formula	symmetry	case	functional	remark	density of states within about 0.4 eV of the Fermi level [states/eV per atom]
Ti3AlC	R-3m	Sn substituting for Al, 1 in 7	DFT-LDA	-	0.744
monoclinic BrNb2Pt2S7	Cm, no. 8	pair in the far arrangement	r2SCAN+D3(BJ)	doubtful: the average over energy may be far from the value at the Fermi level itself, and can even change the other way	0.362
hexagonal Al2CIn	P63/mmc, no. 194	Ga(In), 1/8 substitution	SOGGA	-	0.180
triclinic Pd4Sb4Zr3	P1, no. 1	neutral V(Zr) (8-fold site), supercell of 33 atoms	HSE06 hybrid DFT	-	0.326